Task: estimate the HSE result for an interstitially incorporated H<sub>2</sub> molecule in amorphous-phase In<sub>2</sub>O<sub>3</sub> (remark: a learned potential made the glass; not checked against measurements).
Answer: scatter (one standard deviation) among sites beside voids of the barrier for the easiest single jump of H<sub>2</sub> to another position in charge state 0 0.33 eV

Q: What does DD-PBE0 give for interstitial O<sub>2</sub> in amorphous Ga-Zn-O (Ga:Zn = 5:1) (remark: a learned potential made the glass; not checked against measurements; it may sooner change its charge at most sites; a lower hop is often missed; one hop doesn't show how mobile it is)?
A: The scatter (one standard deviation) among sites beside voids of the barrier for the easiest single jump of O<sub>2</sub> to another position in charge state 0 is 1.00 eV.